Compound & Space group & System & Functional & Remark & Result \\
\hline
tetragonal Mo$_2$NbTa$_3$ & #139 & +0.5% (001) biaxial strain & r²SCAN & - & density of states within about 0.4 eV of the Fermi level 0.977 states/eV per atom; energy relative to the unstrained cell 0.818 meV/atom; mean in-plane stress, positive in tension 1.641 GPa \\
trigonal Au$_7$PdPt & #162 & - & r²SCAN & - & density of states within about 0.4 eV of the Fermi level 0.372 states/eV per atom \\
tetragonal CaPd$_8$Sn$_4$Sr & #97 & - & N12-SX & - & density of states within about 0.4 eV of the Fermi level 0.316 states/eV per atom \\
WPtGe & Pnma & on the lattice of TiPtGe & HSE06 & - & density of states within about 0.4 eV of the Fermi level 0.362 states/eV per atom \\
orthorhombic C$_4$MoSi$_3$ & #25 & ordered Pm structure & vdW-DF2 & - & density of states within about 0.4 eV of the Fermi level 0.300 states/eV per atom \\
tetragonal GaHgIr$_2$ & #131 & - & MS-B86bl & - & density of states within about 0.4 eV of the Fermi level 0.484 states/eV per atom; energy relative to the Fm-3m order -69.11 meV/atom \\
Hg3Be4S3Te4 & R3m & - & r²SCAN & - & density of states within about 0.4 eV of the Fermi level 0.078 states/eV per atom \\
rhombohedral CaLaNi$_8$Sr$_2$ & #160 & P = 8 GPa & BEEF-vdW & - & density of states within about 0.4 eV of the Fermi level 0.678 states/eV per atom \\
TaVNi12Ga2 & I4/mmm & - & r²SCAN & doubtful: the average over energy may be far from the value at the Fermi level itself, and can even change the other way & density of states within about 0.4 eV of the Fermi level 0.550 states/eV per atom \\
Au12InSn2 & I4/m & - & PBEsol & - & density of states within about 0.4 eV of the Fermi level 0.265 states/eV per atom \\
orthorhombic AsBiSe & #62 & - & LDA & - & density of states within about 0.4 eV of the Fermi level 0.124 states/eV per atom \\
tetragonal Al$_{12}$CoPt$_3$ & #123 & -2.25% (001) biaxial strain & MS1 & - & density of states within about 0.4 eV of the Fermi level 0.395 states/eV per atom; mean in-plane stress, positive in tension -6.770 GPa \\
Nb4ZrB6 & Cmmm & - & PBEsol & - & density of states within about 0.4 eV of the Fermi level 0.211 states/eV per atom \\
orthorhombic BeCu$_2$PbSe$_4$ & #40 & - & PBEsol & - & density of states within about 0.4 eV of the Fermi level 0.407 states/eV per atom \\
Sc2Al6AsP3 & Amm2 & - & TM & - & density of states within about 0.4 eV of the Fermi level 0.312 states/eV per atom \\
monoclinic Mo$_3$SSe$_7$V & #6 & - & PBEsol & - & density of states within about 0.4 eV of the Fermi level 0.321 states/eV per atom \\
hexagonal Ge$_3$Hf$_5$ & #193 & P = 16 GPa & r²SCAN & - & density of states within about 0.4 eV of the Fermi level 0.407 states/eV per atom \\
orthorhombic Ir$_{10}$VW & #44 & - & SG4 & - & density of states within about 0.4 eV of the Fermi level 0.823 states/eV per atom \\
tetragonal BaO$_6$Ta$_4$ & #123 & - & LDA & - & density of states within about 0.4 eV of the Fermi level 0.215 states/eV per atom \\
HfZr2CrC4 & P-1 & P-1 order & HSE06 & - & density of states within about 0.4 eV of the Fermi level 0.191 states/eV per atom; spin polarisation near the Fermi level 51.72 %; largest spin moment on one atom 2.463 μB \\
monoclinic Mo$_3$Se$_6$TaTe$_2$ & #8 & - & HSE06+D3(BJ) & - & density of states within about 0.4 eV of the Fermi level 0.299 states/eV per atom \\
monoclinic C$_4$Ge$_5$Si$_7$ & #6 & P = 5 GPa & revTPSS & - & density of states within about 0.4 eV of the Fermi level 0.101 states/eV per atom \\
monoclinic B$_6$Ta$_5$Zr & #12 & -1% (001) biaxial strain & r²SCAN & - & density of states within about 0.4 eV of the Fermi level 0.188 states/eV per atom; energy relative to the unstrained cell 4.095 meV/atom; mean in-plane stress, positive in tension -5.244 GPa \\
NbPt4S6Se4 & P3m1 & +0.8% uniaxial strain along [11-20] & GFN1-xTB (tight binding) & - & density of states within about 0.4 eV of the Fermi level 0.451 states/eV per atom \\